Relaxed structures from a DFT study of the aqueous half-reaction [WOCl2(OH)(H2O)2] + H⁺ + e⁻ ⇌ [WCl2(OH)2(H2O)2]

They can include metastable forms and fragments. Learned potentials proposed many of the starting structures.

A dissolved species (2 Cl, 6 H, 4 O and 1 W atoms, triplet), relaxed in B3LYP-D4 in a continuum of water:
13
pbc="F F F"
W -0.293 0.467 -0.152
Cl -1.69 0.708 1.829
Cl 1.215 0.032 -2.016
O -1.82 0.582 -1.315
O -0.617 -1.699 0.015
O 1.345 -0.073 1.21
O 0.261 2.306 -0.05
H -0.902 -2.096 0.857
H 0.906 2.604 -0.715
H -1.65 0.478 -2.267
H 1.151 -0.376 2.115
H 2.094 -0.605 0.889
H 0 -2.328 -0.398

A dissolved species (2 Cl, 6 H, 4 O and 1 W atoms, triplet), relaxed in B3LYP-D4 in a continuum of water:
13
pbc="F F F"
W -0.292 0.421 0.217
Cl 1.754 1.116 1.341
Cl -2.203 -0.467 -1.006
O 0.947 -0.047 -1.535
O 0.249 -1.658 0.664
O -1.283 0.494 1.864
O -0.588 2.183 -0.497
H 1.164 -1.896 0.895
H -0.113 -2.391 0.137
H -2.22 0.235 1.819
H 1.906 -0.187 -1.448
H 0.052 2.868 -0.241
H 0.629 -0.671 -2.211

A dissolved species (2 Cl, 6 H, 4 O and 1 W atoms, singlet), relaxed in B3LYP-D4 in a continuum of water:
13
pbc="F F F"
W -0.371 -0.618 0.343
Cl 1.863 -1.547 -0.089
Cl -2.115 1.114 0.414
O -1.206 -1.983 0.964
O 0.387 0.171 2.157
O -0.813 -0.895 -1.713
O 0.783 1.269 -0.521
H 1.313 0.075 2.44
H 1.534 1.105 -1.115
H 0.254 1.969 -0.938
H -0.168 -1.234 -2.357
H -1.474 -0.369 -2.196
H 0.011 0.945 2.61

A dissolved species (2 Cl, 4 H, 3 O and 1 W atoms, singlet), relaxed in B3LYP-D4 in a continuum of water:
10
pbc="F F F"
W 0.021 -0.021 0.396
Cl 0.615 2.183 -0.394
Cl -0.671 -2.126 -0.567
O 1.944 -0.567 -0.246
O -1.958 0.58 0.038
O 0.118 -0.118 2.098
H -2.242 1.496 -0.133
H -2.689 -0.022 -0.188
H 2.207 -1.46 -0.532
H 2.657 0.056 -0.471

A dissolved species (2 Cl, 6 H, 4 O and 1 W atoms, singlet), relaxed in B3LYP-D4 in a continuum of water:
13
pbc="F F F"
W -0.774 0.135 0.02
Cl 0.046 1.733 1.7
Cl -0.608 -1.691 -1.617
O -0.809 -1.324 1.552
O 1.544 -0.384 0.096
O -2.447 0.511 -0.035
O -0.113 1.453 -1.501
H -0.555 -1.153 2.475
H -0.775 -2.284 1.397
H 1.931 -0.802 -0.691
H 2.157 0.322 0.36
H 0.084 1.174 -2.412
H 0.319 2.31 -1.343

A dissolved species (2 Cl, 6 H, 4 O and 1 W atoms, singlet), relaxed in B3LYP-D4 in a continuum of water:
13
pbc="F F F"
W 0.921 -0.284 -0.304
Cl 2.261 1.728 -0.641
Cl 0.561 -0.684 -2.683
O 2.129 -1.439 0.087
O 0.622 0.578 1.629
O -0.743 -1.652 -0.072
O -0.932 1.14 -0.653
H 0.979 1.459 1.848
H -0.15 0.414 2.195
H -1.232 -1.945 -0.862
H -1.387 -1.554 0.648
H -1.452 1.37 0.135
H -1.577 0.869 -1.327

A dissolved species with 12 outer waters (2 Cl, 30 H, 16 O and 1 W atoms, triplet), relaxed in B3LYP-D4 in a continuum of water:
49
pbc="F F F"
W -1.108 0.761 0.551
Cl 0.392 2.599 1.243
Cl -2.548 -1.118 -0.108
O 0.469 0.073 -0.73
O -0.109 -0.627 1.899
O -2.305 1.237 1.978
O -1.81 1.825 -0.914
H 0.693 -0.285 2.415
H 0.15 -1.509 1.5
H -3.046 0.629 2.211
H 1.383 0.463 -0.696
H -1.52 2.769 -1.008
H 0.514 -0.825 -1.162
O 3.371 -2.959 0.978
H 2.387 -3.021 0.961
H 3.649 -3.55 1.694
O -4.169 -0.654 2.861
H -3.398 -1.09 3.3
H -4.302 -1.166 2.047
O 2.825 1.291 -0.421
H 2.432 2.039 0.07
H 3.268 1.685 -1.189
O 0.611 -2.934 0.79
H 0.113 -3.715 1.078
H 0.46 -2.854 -0.182
O -1.081 4.405 -1.478
H -0.17 4.537 -1.172
H -1.011 4.269 -2.455
O -1.053 1.06 -3.425
H -0.1 0.91 -3.328
H -1.354 1.28 -2.505
O -1.795 -1.639 -3.223
H -1.569 -0.702 -3.428
H -2.281 -1.565 -2.379
O -1.826 -1.573 3.957
H -1.214 -1.256 3.257
H -1.681 -2.531 4.001
O 0.451 -2.325 -1.872
H -0.333 -2.19 -2.47
H 1.2 -2.558 -2.441
O -1.101 3.756 -4.158
H -1.066 2.78 -4.022
H -0.304 3.968 -4.667
O 3.972 -0.332 1.573
H 3.778 -1.271 1.337
H 3.684 0.196 0.798
O 1.93 0.333 3.216
H 2.723 0.098 2.658
H 1.796 1.283 3.062

A dissolved species with 12 outer waters (2 Cl, 30 H, 16 O and 1 W atoms, triplet), relaxed in B3LYP-D4 in a continuum of water:
49
pbc="F F F"
W -1.607 2.077 0.521
Cl -0.059 3.241 1.995
Cl -3.174 0.906 -0.988
O -0.004 1.975 -0.96
O -0.728 0.192 0.999
O -2.886 1.892 1.963
O -2.119 3.77 -0.28
H 0.106 0.164 1.568
H -0.562 -0.436 0.233
H -3.724 1.451 1.743
H 0.898 1.642 -0.633
H -1.687 4.559 0.086
H -0.21 1.471 -1.792
O 1.538 0.108 2.311
H 1.84 -0.822 2.187
H 2.002 0.611 1.608
O 2.488 -1.452 -0.878
H 2.923 -1.871 -1.635
H 1.511 -1.491 -1.059
O 2.351 1.203 -0.132
H 2.573 0.329 -0.526
H 2.955 1.881 -0.524
O 1.172 4.462 -1.643
H 0.635 3.661 -1.461
H 0.966 4.7 -2.56
O -0.188 -1.359 -1.077
H -0.692 -2.208 -1.039
H -0.464 -0.869 -1.88
O -0.233 -3.767 1.879
H 0.64 -3.319 1.807
H -0.824 -3.133 2.35
O -0.693 0.479 -3.099
H -0.224 0.527 -3.947
H -1.63 0.635 -3.302
O 3.664 3.353 -1.194
H 4.121 3.202 -2.035
H 2.822 3.812 -1.436
O -2.1 -2.014 2.975
H -2.673 -2.45 3.623
H -2.653 -1.934 2.157
O -1.518 -3.631 -0.476
H -1.562 -4.473 -0.953
H -1.008 -3.801 0.365
O -3.471 -1.953 0.582
H -2.874 -2.576 0.11
H -3.363 -1.102 0.115
O 2.238 -2.487 1.636
H 2.462 -2.234 0.706
H 3.027 -2.923 1.994
